Simulation summary

trigonal GaYN2 (space group P3m1), (0001) biaxial strain, ε = -2%
functional: DFT (PBEsol)
a: 3.449 Å
unit-cell parameter c: 5.571 Å
mass per unit volume: 5.400 g/cm^3
average nearest-neighbor distance: 2.013 Å
shortest Y–neighbor distance in the first coordination shell: 2.146 Å
longest center-to-vertex distance in the Y coordination polyhedron: 2.305 Å

trigonal Ti2TaC3 (space group P-3m1), with the lattice vectors of ZrTi2C3
functional: WC
mean density of states in a window of roughly ±0.2 eV centred on E_F: 0.271 states/eV per atom

hexagonal TaHfN2 (space group P-6m2)
functional: DFT (r2SCAN)
atomic volume: 11.1 Å³/atom

L10 PdAg (space group P4/mmm)
functional: DFT (PBEsol)
mass per unit volume: 11.47 g/cm^3
average nearest-neighbor distance: 2.784 Å
a: 2.784 Å
unit-cell parameter c: 4.001 Å
Ag-site bond length averaged over the 12 nearest neighbours: 2.799 Å

InAlPAs (space group P3m1), +1.2% biaxial strain in the (0001) plane
functional: HSE06@PBE
theoretical minimum direct energy gap: 1.874 eV

tetragonal ordered Mg2Sn0.5Ge0.5 (space group P4/mmm)
functional: hybrid DFT (HSE06)
remark: doubtful: it includes the strain energy of another functional's geometry
mixing energy relative to Mg2Ge and Mg2Sn in the Fm-3m structure: 17.26 meV/atom

orthorhombic TaHfSi (space group Ima2)
functional: DFT (PBEsol)
polycrystalline longitudinal sound velocity: 5.239 km/s
transverse elastic wave velocity in the polycrystal: 3.116 km/s
θ_D from elastic constants: 400.6 K

C15 W2Hf (space group Fd-3m)
functional: optB88-vdW
mean density of states in a window of roughly ±0.2 eV centred on E_F: 0.436 states/eV per atom